Sc<sub>2</sub>ZrO<sub>2</sub>S<sub>2</sub> (P6<sub>3</sub>/mmc, No. 194) by DFT (r2SCAN) => crystallographic density D<sub>x</sub> 4.44 g cm⁻³, decomposition energy ΔE<sub>d</sub> (compound minus competing phases) -1 meV/atom, DOS at the Fermi level 0.03 per eV per atom
Ca<sub>2</sub>ZnGe (Amm2, No. 38) by DFT (r2SCAN) => crystallographic density D<sub>x</sub> 3.54 g cm⁻³, decomposition energy ΔE<sub>d</sub> (compound minus competing phases) 66 meV/atom, cohesive energy E<sub>c</sub> 2.91 eV/atom, DOS at the Fermi level 0.42 per eV per atom